Within rev-vdW-DF2, a freestanding sheet of AuGaBrI3 (P1) (2 ML) (remark: doubtful) is found to have an ionization potential of 6.47 eV.
pyrite lithium superoxide(001) surface (9.6-Å-thick slab) was studied in rev-vdW-DF2, where its ionization potential equals 4.96 eV.